{"compound": "L12 Ni3Ge", "system": "bismuth dopant on a germanium site, 1 in 8", "method": "r2SCAN+SOC", "substitution energy E_sub [eV]": 2.39}
{"compound": "Cs2NaLi3As2", "space_group": "No. 6", "system": "mercury dopant on a sodium site, 1 in 4", "method": "HSE", "substitution energy E_sub [eV]": 0.67}
{"compound": "Be3Nb", "space_group": "No. 166", "system": "tungsten dopant on a niobium site (16-fold site), 1 in 12", "method": "AM05", "remark": "doubtful: it includes the strain energy of another functional's geometry", "substitution energy E_sub [eV]": -0.21}
{"compound": "Hg8SeTe7", "space_group": "No. 111", "system": "bismuth dopant on a tellurium site (site 2 of 4), 1 in 14", "method": "r²SCAN", "substitution energy E_sub [eV]": 1.18}
{"compound": "wolframite-type MgMoO4", "space_group": "No. 13", "system": "tin dopant on a magnesium site, 1 in 4", "method": "r²SCAN", "substitution energy E_sub [eV]": 4.27}
{"compound": "Ag3Cu2", "space_group": "No. 123", "system": "cadmium dopant on a silver site (next to 12 Ag), 1 in 24", "method": "vdW-DF2", "remark": "doubtful: it includes the strain energy of another functional's geometry", "substitution energy E_sub [eV]": -0.07}
{"compound": "4H-SnS2", "space_group": "No. 186", "system": "bismuth dopant on a sulfur site (site 2 of 2), 1 in 16", "method": "PBEsol+D3(BJ)", "remark": "doubtful: it includes the strain energy of another functional's geometry", "substitution energy E_sub [eV]": 2.05}
{"compound": "YbCu2", "space_group": "P63/mmc", "system": "Mn substituting for Cu (site 1 of 2), 1 in 24", "method": "r2SCAN+rVV10", "substitution energy E_sub [eV]": 0.45}